First-principles data

[LDA] 1T-VS₂ [P3̄m1], at 6 GPa: mean density of states in a window of roughly ±0.2 eV centred on EF = 0.633 states/eV per atom, ⟨vF⟩ = 3.719 10⁵ m/s
[r²SCAN] tetragonal Al₂Ni₂PtIrTi₂ [P4̄m2]: mean density of states in a window of roughly ±0.2 eV centred on EF = 0.771 states/eV per atom
[MS-PBEl] GePb8C [R3m]: mean density of states in a window of roughly ±0.2 eV centred on EF = 0.338 states/eV per atom
[HSE] B19 TiPd [Pmma], +1% uniaxial strain along [001], other dimensions held: mean density of states in a window of roughly ±0.2 eV centred on EF = 0.778 states/eV per atom, ⟨vF⟩ = 3.892 10⁵ m/s, E_strained − E_unstrained = 1.227 meV per atom, longitudinal stress in uniaxial tension (+) or compression (−) = 2.604 GPa